DFT results

- ZrSbSe (Immm): MS-PBEl volume per atom 23 Å3/atom